Calculated properties

crystal & space group & functional & result \\
\hline
In4GeTe3Se & Pa-3 & r²SCAN+rVV10 & bulk modulus 32 GPa \\
Ca2ZrO4 & Pbam & DFT (r2SCAN) & volume 13.2 Å³ per atom \\